Computed values

Within GGA-PBEsol, the (101) surface plane of Al₄Co₅Ti [P4/mmm, No. 123] (11.2 Å film) is found to have a γ_surf of 2.96 J/m2.
Within GGA-PBEsol, the (101̄0) surface plane of beta-strontium cyanamide (3.4 Å film) is found to have a γ_surf of 0.73 J/m2.
Within SevenNet-0 (machine-learned potential), the (100) surface plane of scandium aluminate perovskite (5.2 Å film) is found to have a γ_surf of 1.36 J/m2.
Within r²SCAN, the (110) surface plane of CuIrMg₄ [P4/mmm, No. 123] (9.1 Å film) is found to have a γ_surf of 1.31 J/m2.